4H-silicon carbide (P6₃mc), Sc replacing Si next to vanadium replacing Si, 4H polytype, charge -1, spin 1/2, on the quasi-cubic site of Si and the quasi-cubic site of Si, about C1 symmetry, nucleus: Si with 4 C at 1.87 to 1.90 Å, 3.05 Å from the atom with the most spin, mean of 2 alike | r2SCAN on HSE06 geometries | integrated spin magnetization in the atom's Voronoi volume: 0.010 electrons
baddeleyite-type hafnia, Y_Hf–Zr_Hf complex, charge 0, spin 1/2, about C1 symmetry, nucleus: Y with 7 O at 2.16 to 2.37 Å, part of the defect, 2.37 Å from the atom with the most spin | HSE06 | integrated spin magnetization in the atom's Voronoi volume: -0.004 electrons | PAW-sphere s spin population of the atom: -0.001 electrons | integrated p spin density inside the atomic PAW sphere: -0.003 electrons | d-orbital spin population in the atom's PAW sphere: -0.006 electrons